Simulation summary

Calculations on Mo1 Se1 Te1 in R3m with MACE-MPA-0+D3(BJ) (machine-learned potential) yield a wavenumber of the lowest-lying optical phonon at the Brillouin zone centre (negative if imaginary) of 126.3 cm-1.

Calculations on ordered Cd₀.₂Hg₀.₈Te in R3m with DFT (PBEsol) yield a wavenumber of the lowest-lying optical phonon at the Brillouin zone centre (negative if imaginary) of 16.70 cm-1.

With DFT (PBE), we obtain for C1 N1 Nb1 Ti1 in P4/mmm a wavenumber of the lowest-lying optical phonon at the Brillouin zone centre (negative if imaginary) of 227.1 cm-1.

With DFT (PBEsol), we obtain for Hf1 N3 Ti2 in P-3m1 a wavenumber of the lowest-lying optical phonon at the Brillouin zone centre (negative if imaginary) of 148.5 cm-1.

With SevenNet-0 (machine-learned potential), we obtain for C3 Hf1 Ta2 in P-3m1 a wavenumber of the lowest-lying optical phonon at the Brillouin zone centre (negative if imaginary) of 88.00 cm-1.

Calculations on Mo3 S4 Se2 in Cm with MACE-MPA-0+D3(BJ) (machine-learned potential) yield a wavenumber of the lowest-lying optical phonon at the Brillouin zone centre (negative if imaginary) of 109.9 cm-1.

With PET-OMAD-S (machine-learned potential), we obtain for TiNbC in P3m1 a wavenumber of the lowest-lying optical phonon at the Brillouin zone centre (negative if imaginary) of 212.2 cm-1.

With DFT (PBE), we obtain for Pt3NiS4 in Pmmm a wavenumber of the lowest-lying optical phonon at the Brillouin zone centre (negative if imaginary) of 50.80 cm-1.

Calculations on C1 Ge1 Mn2 Y1 in Cmcm with DFT (PBEsol) yield a wavenumber of the lowest-lying optical phonon at the Brillouin zone centre (negative if imaginary) of 124.0 cm-1.

Calculations on MgZnCl4 in C2/m with PET-OMat-S+D3(BJ) (machine-learned potential) yield a wavenumber of the lowest-lying optical phonon at the Brillouin zone centre (negative if imaginary) of 55.00 cm-1.

With DFT (PBE), we obtain for Pd1 Si2 Ti1 in Pmn2₁ a wavenumber of the lowest-lying optical phonon at the Brillouin zone centre (negative if imaginary) of 81.63 cm-1.

Calculations on ordered Mg₀.₇₅Zn₀.₂₅Se in R-3m with PET-MAD-S 1.6 (machine-learned potential) yield a wavenumber of the lowest-lying optical phonon at the Brillouin zone centre (negative if imaginary) of 46.69 cm-1.

With DFT (PBE), we obtain for Al1 As3 Ga1 In1 in P3m1 a wavenumber of the lowest-lying optical phonon at the Brillouin zone centre (negative if imaginary) of 45.88 cm-1.

With DFT (PBEsol), we obtain for Mo1 Si6 W2 in Fmmm a wavenumber of the lowest-lying optical phonon at the Brillouin zone centre (negative if imaginary) of 138.4 cm-1.

Calculations on Cu3In2AlO6 in C2/m with MACE-MPA-0 (machine-learned potential) yield a wavenumber of the lowest-lying optical phonon at the Brillouin zone centre (negative if imaginary) of 73.77 cm-1.

With MACE-MPA-0 (machine-learned potential), we obtain for Co1 Ni1 Pt2 in Pmmm a wavenumber of the lowest-lying optical phonon at the Brillouin zone centre (negative if imaginary) of 82.29 cm-1.

Calculations on ordered PbS₀.₅Se₀.₅ in Pmn2₁ with MACE-MPA-0 (machine-learned potential) yield a wavenumber of the lowest-lying optical phonon at the Brillouin zone centre (negative if imaginary) of 25.23 cm-1.

Calculations on HgZn2Se3 in Imm2 with Stillinger-Weber (force field) yield a wavenumber of the lowest-lying optical phonon at the Brillouin zone centre (negative if imaginary) of 67.52 cm-1.

With PET-OMat-S (machine-learned potential), we obtain for FeCo4 in Immm a wavenumber of the lowest-lying optical phonon at the Brillouin zone centre (negative if imaginary) of 106.4 cm-1.

Calculations on Al5 As4 Ga1 P2 in Cm with MACE-MPA-0+D3(BJ) (machine-learned potential) yield a wavenumber of the lowest-lying optical phonon at the Brillouin zone centre (negative if imaginary) of 82.96 cm-1.

Calculations on Hf1 O4 W1 in P-1 with DFT (PBE) yield a wavenumber of the lowest-lying optical phonon at the Brillouin zone centre (negative if imaginary) of 115.8 cm-1.

With SevenNet-0 (machine-learned potential), we obtain for Cr3Fe4 in C2/m a wavenumber of the lowest-lying optical phonon at the Brillouin zone centre (negative if imaginary) of 60.80 cm-1.

Calculations on BiSbSeTe2 in R3m with PET-OMat-S+D3(BJ) (machine-learned potential) yield a wavenumber of the lowest-lying optical phonon at the Brillouin zone centre (negative if imaginary) of 46.16 cm-1.

With DFT (PBEsol), we obtain for C1 N3 Nb1 Ti3 in Cm a wavenumber of the lowest-lying optical phonon at the Brillouin zone centre (negative if imaginary) of 182.4 cm-1.

With DFT-LDA, we obtain for As1 Ni1 Si1 in F-43m a wavenumber of the lowest-lying optical phonon at the Brillouin zone centre (negative if imaginary) of 190.5 cm-1.

Calculations on In1 Pt1 Sn1 in Pmmn with MACE-MPA-0 (machine-learned potential) yield a wavenumber of the lowest-lying optical phonon at the Brillouin zone centre (negative if imaginary) of 39.28 cm-1.

Calculations on Hf2 N3 Zr2 in R3m with PET-MAD-S 1.6 (machine-learned potential) yield a wavenumber of the lowest-lying optical phonon at the Brillouin zone centre (negative if imaginary) of 55.22 cm-1.

Calculations on In1 N3 Sc1 Y1 in P3m1 with DFT (PBEsol) yield a wavenumber of the lowest-lying optical phonon at the Brillouin zone centre (negative if imaginary) of 104.2 cm-1 and a relative permittivity εr (electronic contribution, averaged over directions) of 9.394.

With PET-OMat-S (machine-learned potential), we obtain for ordered Ta₀.₅Nb₀.₅N in Amm2 a wavenumber of the lowest-lying optical phonon at the Brillouin zone centre (negative if imaginary) of 163.1 cm-1.

With DFT (PBE), we obtain for ZrTa2Si6 in C222 a wavenumber of the lowest-lying optical phonon at the Brillouin zone centre (negative if imaginary) of 92.35 cm-1.

Calculations on Al1 As2 Ga2 Sb1 in I-4m2 with DFT (PBE) yield a wavenumber of the lowest-lying optical phonon at the Brillouin zone centre (negative if imaginary) of 57.96 cm-1.

Calculations on Cd1 I4 Pb1 in P2/m with PBE+D3(BJ) yield a wavenumber of the lowest-lying optical phonon at the Brillouin zone centre (negative if imaginary) of 33.29 cm-1.